DFT results

We ran HSE on LiMg2GaS4 in I-42m and found that its theoretical band gap is 4.4 eV.
We ran GGA-PBEsol on Pd in Fm3̄m (uniaxial strain ε = +3.6% along [110]) and found that its theoretical band gap is 0.0 eV. In the lab, unstrained Pd (Fm-3m) shows a band gap of 0 eV (a metal, no gap).
When Hf3 S8 Sr2 in C2/m is calculated with PET-MAD-S 1.6 (machine-learned potential), the volume is 25 Å³/atom.
We ran HSE on Cd6S2TeSe3 in Cm (remark: doubtful: it includes the strain energy of another functional's geometry) and found that its energy of mixing from Cd3STe2 and Cd3SSe2 in the P3m1 structure is 5.690 meV/atom.